crystal; case; functional; remark; uncorrected E_form per vacancy with μ set by N₂ at 0 K [eV]
Pt(111)/w-Al₀.₆₇Sc₀.₃₃N(0001)/Pt(111) capacitor in short circuit; 8 cation planes thick, ordered alloy with zigzag chains of the rarer cation, fcc Pt strained to fit the film, abrupt single-domain model, polarized from bottom to top, with one N vacancy in the layer of cation plane 3 from the bottom, one per 55 Å², neutral cell; LDA on r2SCAN+rVV10 geometries; not checked against measurements; 3.93